lautite (CuAsS), (001) slab, 5.4 Å slab | r²SCAN (remark: doubtful) | work function φ: 4.88 eV
orthorhombic V<sub>2</sub>SeS(100) slab in Pmmn, orthorhombic, 6.4 Å slab | GGA-PBEsol | N(E) within ~0.2 eV of E<sub>F</sub>: 1.135 states/eV per atom
orthorhombic Mo<sub>3</sub>CoB<sub>3</sub> in Cmcm, orthorhombic | r²SCAN | calculated energy band gap: 0.00 eV
tetragonal Hg<sub>2</sub>MgS<sub>2</sub>Se(100) slab in I-4m2, tetragonal, 8.4 Å slab | revPBE+D3(BJ) (remark: doubtful: it includes the strain energy of another functional's geometry) | surface formation energy: 0.53 J/m2